First-principles data

With DFT (r2SCAN), we obtain for Ga_Si substitutional impurity at the WSi2(110)∥Si(111) interface (1.95 x 10^14 cm^-2) (remark: a nearly equal site gives another shift; an idealized interface; this method failed its lab check) a ΦBn of 0.57 eV and a Schottky barrier height for holes of 0.21 eV.

With a dielectric-dependent hybrid with spin–orbit coupling, we obtain for the interface of β-AlGaO3 with β-Ga1.25Al0.75O3 (substrate: β-AlGaO3(−201)) (remark: this method failed a lab check: barrier for holes) a ΔEv (β-AlGaO3 relative to β-Ga1.25Al0.75O3) of -0.075 eV.

With r²SCAN+rVV10, we obtain for SrGd2O4(001) covered by CaF2(111) a work of interfacial separation of 1.06 J m⁻², a shortest interatomic distance across the interface of 2.24 Å and an interface dipole of -0.18 eV.

With r²SCAN+rVV10 with HSE06 band edges, we obtain for the InSb(110)/HfPdSn(110) interface a ΔEv (InSb relative to HfPdSn) of -0.19 eV and a ΔEc (InSb relative to HfPdSn) of -0.68 eV.

With r²SCAN+rVV10 with HSE06 band edges, we obtain for the CdZnTe2(001) [zincblende (100)]/InAs(100) interface, fit 3 (remark: not checked against measurements) a ΔEv (CdZnTe2 relative to InAs) of 0.10 eV and a ΔEc (CdZnTe2 relative to InAs) of 1.34 eV.

With HSE06 with spin–orbit coupling, we obtain for the interface of InAs with InP0.3125As0.6875 (substrate: InP0.3125As0.6875(001)) a ΔEc (InP0.3125As0.6875 relative to InAs) of 0.141 eV, a ΔEv (InAs relative to InP0.3125As0.6875) of 0.153 eV, a computed Eg(InAs) of 0.310 eV and a computed Eg(InAs0.6875P0.3125) of 0.605 eV.

With r²SCAN with HSE06 band edges, we obtain for Si(100) contacted by LaZn4 (remark: this method failed its lab check) a Schottky barrier height for electrons of 0.36 eV and a Schottky barrier height for holes of 0.76 eV.

Calculations on the hexagonal MoS2(0001)/SrSb2O6(11-20) interface with r²SCAN+rVV10 with HSE06 band edges yield a ΔEv (MoS2 relative to SrSb2O6) of 3.05 eV and a ΔEc (MoS2 relative to SrSb2O6) of -0.36 eV.

With r²SCAN+rVV10, we obtain for the Al(111)/Pb-ended PbTiO3(100) interface (remark: this method failed its lab check) a work of separation (WoS) of 0.78 J m⁻², an adhesion work (no more than twice the surface energy of the metal) of 0.78 J m⁻² and an equilibrium contact angle of 104 degrees.

Calculations on P63/mcm Ti5Si3(0001) on P63/mmc GaSe(0001) with r²SCAN+rVV10 yield a shortest interatomic distance across the interface of 2.47 Å and an interface dipole of -1.76 eV.

Calculations on CaLu/HfO2 with DFT (r2SCAN) (remark: a learned potential made the glass) yield a metal work function after separation from the dielectric of 2.941 eV and an unrelaxed work of separation of 3.466 J m⁻².

With r²SCAN+rVV10, we obtain for RuO2(100) covered by YAlO3(001) (remark: this method missed its lab check) a film's out-of-plane static permittivity of 17.2.